DFT results

* surface-hydroxylated α-Al$_{2}$O$_{3}$(0001) with bridge-bonded OH at an areal density of 15.3 nm⁻², band of the antisymmetric C-H stretch of CH3 bonded to C (2 modes per cell) at the reacting site after the step O-H* + Ru(EtCp)2 → O-Ru(EtCp)* + EtCpH, in-plane cell area of 1.4 nm²: r2SCAN+rVV10 (remark: such values missed their lab check in r2SCAN+rVV10; the product may have lower forms) intensity-weighted mean harmonic frequency 3084 cm^-1, anharmonic frequency (Morse estimate) 2954 cm^-1, ω$_{harm}$ (D in place of H) 2283 cm^-1
* wurtzite AlN in P63mc, Cl on N's site, net spin 0 μB at charge 0 and 1 μB at charge -1: DD-r2SCAN transition level ε(0/-) measured from the VBM 5.84 eV, transition level ε(0/-) measured down from the CBM 0.81 eV